Calculated properties

When h-boron nitride (at 4.5 GPa) is calculated with LDA (remark: doubtful), the hole effective mass (harmonic mean over directions) is 0.822 m_e.
We ran revPBE on lanthanum yttrium oxide (P3m1, No. 156) (remark: doubtful) and found that its hole effective mass (harmonic mean over directions) is 1.184 m_e.
When K2BiNbO6 (Fm-3m, No. 225) is calculated with r²SCAN (remark: doubtful), the hole effective mass (harmonic mean over directions) is 1.509 m_e.
We ran PBE on tantalum pentoxide (Cm, No. 8) (+0.8% strain applied along the [001] axis) and found that its hole effective mass (harmonic mean over directions) is 2.272 m_e, its strain energy per atom is 0.665 meV atom⁻¹ and its uniaxial stress (tension positive) is 2.207 GPa.
When ZrTeO5 (Amm2, No. 38) is calculated with PBEsol (remark: doubtful: the gap is so narrow that the bands may be inverted), the hole effective mass (harmonic mean over directions) is 2.866 m_e.
When NaLiAl2S4 (C2221) is calculated with optB88-vdW, the hole effective mass (harmonic mean over directions) is 1.074 m_e.
We ran PBEsol on HfZrSnO6 (P3m1, No. 156) and found that its hole effective mass (harmonic mean over directions) is 0.983 m_e.
We ran PBE on sodium lanthanum titanate (Pmm2, No. 25) (at 7.5 GPa) (remark: doubtful) and found that its hole effective mass (harmonic mean over directions) is 1.161 m_e.
When A-type Y2O3 (P-3m1) is calculated with rSCAN, the hole effective mass (harmonic mean over directions) is 0.930 m_e.
When cesium oxide (R-3m, No. 166) ([0001], [1-100] shear strain component = +1.5%) is calculated with PBE+D3 (remark: doubtful: it relaxed to a cell whose proportions differ from the given one's by over 8%), the hole effective mass (harmonic mean over directions) is 2.086 m_e, the strain energy per atom is 0.064 meV atom⁻¹ and the shear stress is 0.044 GPa.
We ran r²SCAN on titanium orthosilicate (P2, No. 3) (remark: doubtful) and found that its hole effective mass (harmonic mean over directions) is 2.401 m_e.
We ran PBE+D3(BJ) on In3GaSe3S (P3m1, No. 156) (biaxially strained by -1% in the (0001) plane) and found that its hole effective mass (harmonic mean over directions) is 0.197 m_e, its strain energy per atom is 1.519 meV atom⁻¹ and its mean in-plane stress (negative in compression) is -0.883 GPa.
We ran AM05 on LaSiGeTaO8 (I-4m2, No. 119) (biaxially strained by -0.75% in the (100) plane) (remark: doubtful) and found that its hole effective mass (harmonic mean over directions) is 0.949 m_e.
When Al4As3Sb (R3m, No. 160) (at 8 GPa) is calculated with PBEsol, the hole effective mass (harmonic mean over directions) is 0.268 m_e.
We ran PBEsol on HfZr2O6 (C2, No. 5) (-1.2% strain applied along the [100] axis) (remark: doubtful) and found that its hole effective mass (harmonic mean over directions) is 2.417 m_e.
When AuCuCl2 (P3m1) is calculated with WC (remark: doubtful), the hole effective mass (harmonic mean over directions) is 0.610 m_e.